{"formula": "zincblende AlAs", "sg": "F-43m", "case": "Ga substitutional on Al, zero net charge", "xc": "PBEsol (partly with r2SCAN force constants) + T-matrix and Boltzmann transport", "remark": "the same calculation in r2SCAN missed its lab check", "κ_lat(300 K) at a defect concentration of 1×10¹⁷ cm⁻³ [W m⁻¹ K⁻¹]": 70.5, "κ_lat(300 K) at a defect concentration of 1×10¹⁸ cm⁻³ [W m⁻¹ K⁻¹]": 70.1, "κL at 300 K with 1 × 10¹⁹ defects/cm³ [W m⁻¹ K⁻¹]": 66.8, "lattice thermal conductivity κL (300 K, 1e20 defects/cm³) [W m⁻¹ K⁻¹]": 49.2, "lattice part of the thermal conductivity at 300 K with 1 × 10²¹ defects per cm³ [W m⁻¹ K⁻¹]": 22.5}
{"formula": "Si_Ru at the Σ5 (310)[001] STGB of CsCl-type RuAl", "case": "substituted for Ru where the boundary is most open, one solute atom per 0.84 nm² of grain boundary", "xc": "DFT (r2SCAN)", "remark": "not checked against measurements", "energy of the segregated solute minus that of the solute on a substitutional site in bulk RuAl [eV]": -1.66}
{"formula": "polar orthorhombic HfO2", "sg": "Pca21", "case": "Si substitutional on Hf, charge -1, spin 1/2, about C1 symmetry, nucleus: O with 3 Hf at 2.06 to 2.12 Å, 2.79 Å from the atom with the most spin", "xc": "r2SCAN on HSE06 geometries", "remark": "the electron may be partly the host's own", "¹⁷O NQCC [MHz]": 1.51, "spin density integrated over the atom's Voronoi cell [electrons]": 0.039}
{"formula": "clean GaN(10-10)", "case": "C atom (in C2H6N; bonded to 3 H and N; one of 2 alike) of the adsorbed product of the step SiMe3(NMe2) → SiMe3* + NMe2*, at a coverage of 1.01/nm²", "xc": "HSE06 ΔSCF on r2SCAN+rVV10 geometries", "remark": "not checked against measurements; the product may have lower forms", "C 1s BE shift referenced to C attached to 3 H and one N in TMSDMA vapor [eV]": -1.32}
{"formula": "aqueous cleavage of the In-O bond of [In(OH)3-OSi(OH)3]⁻ (a cluster model of a silicate of In) by acid hydrolysis with H3O⁺", "case": "microsolvated by 3 additional H2O, c(etchant) = 1 mol/L, bond hydrolysis", "xc": "r2SCAN-D4/SMD//B3LYP-D4", "remark": "this method missed its lab check; includes the metal's uptake of water; the metal may hold too few waters; forms with a further bridge, which can be much lower, were left out", "ΔG(separated reactants → reactant complex) at 25 °C [kJ mol⁻¹]": -54.7, "ΔG‡ (In–O cleavage, 25 °C, vs. separated reactants) [kJ mol⁻¹]": -17.8, "ΔG(separated reactants → product complex) at 25 °C [kJ mol⁻¹]": -45.6}
{"formula": "amorphous form of InGaZnO4", "case": "Ga atom (bonded to 4 O; 3.11 Å from the defect) at an O vacancy holding two H (charge +2; as one H on metal and a hydroxyl; the missing O was bonded to 3 In and 1 Zn; nearest metals Zn at 1.7 Å, In at 2.2 Å, In at 2.3 Å, In at 2.5 Å and Zn at 3.0 Å)", "xc": "DFT (r2SCAN)", "remark": "such values missed their lab check; a learned potential made the glass", "NQCC C_Q for Ga-71 [MHz]": -18.6, "EFG asymmetry parameter η": 0.36}
{"formula": "gas-phase reaction Al(CH2CHCH2)(N(CH3)2)2 → Al(CH2CHCH2)(N(CH3)2) + N(CH3)2", "xc": "a collision-limit estimate on r2SCAN-D4//PBE0-D3(BJ) with Lindemann falloff", "remark": "not checked against measurements", "log₁₀ kub (s⁻¹), upper bound at T = 300 °C and p(N2) = 100 Pa": -11.2}
{"formula": "clean germanium (001) surface with a 2×1 reconstruction", "case": "reaction SiH2Cl2(g) → SiHCl2* + H* (dissociative adsorption; SiHCl2 goes to the Ge atom and H to the Si atom) at the two atoms of one dimer (bare Ge and bare Si), A = 2.56 nm² per surface cell", "xc": "RPBE//r2SCAN+rVV10", "remark": "r2SCAN+rVV10 missed its lab check on barriers", "forward reaction barrier from the adsorbed state [eV]": 0.26, "ΔE‡ measured from the infinitely separated reactants [eV]": 0.67, "reverse activation energy [eV]": 1.74, "energetic span δE, max(Ej − Ei) with state j after state i [eV]": 0.67}
{"formula": "gas-phase reaction P(OiPr)3 → P(OiPr)2 + OiPr", "xc": "ωB97M(2)//PBE0-D3(BJ)", "remark": "not checked against measurements", "bond-breaking enthalpy at 298 K [kJ mol⁻¹]": 399.0}
{"formula": "C_O in the TaN(001)/a-Al2O3/TaN(001) stack with 4.8 excess O per nm²", "case": "2.1 angstrom from the electrode's outer atomic plane at interface no. 1, bonding partners 2 Al and 1 Ta, 8.0×10¹³ per square centimetre", "xc": "DFT (r2SCAN)", "remark": "one site in one model; not checked against measurements", "formation energy for an electron chemical potential equal to the electrode Fermi level, using graphite and gas-phase O2 molecules as references [eV]": 6.78}
{"formula": "ordered Hf0.5Zr0.5O2", "sg": "Pc", "case": "vacant O site, polar orthorhombic phase, Hf and Zr in alternate (001) planes, charge +2, on the O site with 2 Hf at 2.04 to 2.14 Å and 1 Zr at 2.17 Å, atom: O with 2 Hf at 2.09 to 2.10 Å and 1 Zr at 2.25 Å, 2.4 Å from the defect", "xc": "DFT (r2SCAN)", "O Bader charge q (ground state) [e]": -1.35, "Δq_Bader(O) relative to the pristine bulk [e]": -0.03}
{"formula": "OH-covered Cu2O(100) (5.6 bridging OH per nm²), a model for native Cu oxide", "case": "reaction O-[C4H12NSi]* + HfCl4 → O-HfCl3* + [C4H12NSi]Cl at a full inhibitor layer of bis(dimethylamino)dimethylsilane (bound by SiMe2(NMe2)2 + H* → SiC4H12N* + C2H7N; 1.4 per nm²), 1.43 nm² supercell, gas pressure 10 Pa", "xc": "transition-state theory on optB88-vdW//r2SCAN+rVV10", "remark": "not checked against measurements; with estimated vibrations", "log10(k/s⁻¹) from the adsorbed state at 250 °C": -6.3}
{"formula": "a-Al2O3 (7.2 OH/nm²)", "case": "reaction B2H6 → B2H6* (in which its B-H bond parts), A = 1.11 nm² per cell", "xc": "rev-vdW-DF2//r2SCAN+rVV10", "remark": "r2SCAN+rVV10 missed its lab check on barriers; one patch of a glass that a learned potential made; the slab has a lower form", "transition-state level, with the zero of energy at the separated reactants [eV]": -0.05}
{"formula": "defective monoclinic HfO2 (P21/c) containing non-charge-compensated O vacancies, 1.56% of O sites", "case": "fully relaxed Hf32O63 supercell", "xc": "DFT (PBEsol)", "remark": "not checked against measurements", "smallest of the three pseudocubic lattice parameters [Å]": 5.094, "intermediate-length cell edge in the pseudocubic setting [Å]": 5.178, "longest pseudocubic lattice parameter [Å]": 5.262}
{"formula": "an adatom of Al on free-standing monolayer 1T-HfSe2", "xc": "dielectric-dependent range-separated hybrid r2SCAN", "remark": "a shallow level, mostly set by the cell's size; depends on the cell's size; such values missed their lab check", "(+/0) donor level above the valence band [eV]": 1.47, "(+/0) donor level below the conduction band [eV]": 0.58, "ε(+1/0) vs. vacuum [eV]": -5.02}
{"formula": "atomic I adsorbed on Mo/N-terminated β-Mo2N(001)", "xc": "RPBE//rev-vdW-DF2", "remark": "the same calculation in rev-vdW-DF2 missed its lab check on binding energies", "harmonic-oscillator adsorption free energy at 10 Pa, 200 °C [eV]": -2.08, "harmonic-oscillator adsorption free energy at 10 Pa, 300 °C [eV]": -1.87, "harmonic-oscillator adsorption free energy at 10 Pa, 400 °C [eV]": -1.67}